r2SCAN gives a (001) slab of tetragonal Co1 Ni1 Si4 in P4/mmm, no. 123 (terminated by a half layer of Ni over 2 Si) an outward shift δz of outer Ni atoms with respect to mid-slab of -0.24 Å. r2SCAN predicts that a (0001) slab of rhombohedral Ir1 Rh3 Sr2 in R$\bar{3}$m, no. 166 (terminated by a half layer of Ir over Sr) has an outward shift δz of outer Ir atoms with respect to mid-slab of -0.37 Å. r2SCAN predicts that a (210) slab of cubic F6 In1 La1 in Fm$\bar{3}$m, no. 225 (terminated by F over F, F, LaInF$_2$ and F) has an outward shift δz of outer F atoms with respect to mid-slab of 0.07 Å. r2SCAN+U gives the (001) surface of V4O3F9 in C2 (ending in half a plane of O over F) an outward shift δz of outer O atoms with respect to mid-slab of -0.21 Å. r2SCAN predicts that a (14$\bar{5}$0) slab of rhombohedral Ba1 F6 Ir1 in R$\bar{3}$, no. 148 (terminated by F (out of BaIrF$_2$) over a half layer of F, a half layer of F, BaIrF (out of BaIrF$_2$) and 2 F) has an outward shift δz of outer F atoms with respect to mid-slab of -0.04 Å. r2SCAN predicts that a (110) slab of cubic Ca6 O8 Ta1 in Fm$\bar{3}$m, no. 225 (terminated by a half layer of Ca over 2 O) has an outward shift δz of outer Ca atoms with respect to mid-slab of -0.11 Å. r2SCAN predicts that a (001) slab of monoclinic Ba7 F8 In2 Se6 in C2/m, no. 12 (terminated by a half layer of BaF$_2$ over Ba) has an outward shift δz of outer F atoms with respect to mid-slab of 0.02 Å and an outward shift δz of outer Ba atoms with respect to mid-slab of -0.62 Å. r2SCAN predicts that a (311) slab of rock salt AgF in Fm$\bar{3}$m, no. 225 (terminated by a half layer of F over Ag) has an outward shift δz of outer F atoms with respect to mid-slab of -0.41 Å. r2SCAN predicts that a (001) slab of CaFe2O4-type SrSc$_2$O$_4$ (terminated by O over SrO) has an outward shift δz of outer O atoms with respect to mid-slab of -0.17 Å. r2SCAN predicts that the (100) surface of ScPdSi in Pnma (ending in Sc over Pd) has an outward shift δz of outer Sc atoms with respect to mid-slab of -0.28 Å. r2SCAN predicts that the (10-11) surface of ScMgAu2Zn2 in P-3m1 (ending in half a plane of Sc over Zn) has an outward shift δz of outer Sc atoms with respect to mid-slab of -0.44 Å. r2SCAN+rVV10 gives a (041) slab of orthorhombic Hf1 Te5 in Cmcm, no. 63 (terminated by Te (out of 3 Te) over Te, Hf, Te, 3 Te, 2 Te (out of 3 Te) and Te) an outward shift δz of outer Te atoms with respect to mid-slab of 0.08 Å. r2SCAN predicts that a (112) slab of orthorhombic B4 Fe2 Mo1 in Immm, no. 71 (terminated by B over FeB) has an outward shift δz of outer B atoms with respect to mid-slab of -0.12 Å. r2SCAN predicts that a (10$\bar{1}$0) slab of NiAs-type AlP (terminated by a half layer of Al over P) has an outward shift δz of outer Al atoms with respect to mid-slab of -0.83 Å. r2SCAN gives a (111) slab of L12 ScGa$_3$ in Pm$\bar{3}$m, no. 221 (terminated by ScGa$_3$ over ScGa$_3$) an outward shift δz of outer Sc atoms with respect to mid-slab of -0.07 Å and an outward shift δz of outer Ga atoms with respect to mid-slab of 0.21 Å. r2SCAN predicts that the (10-11) surface of CaHg2 in P6/mmm (ending in Hg over Ca) has an outward shift δz of outer Hg atoms with respect to mid-slab of -0.15 Å.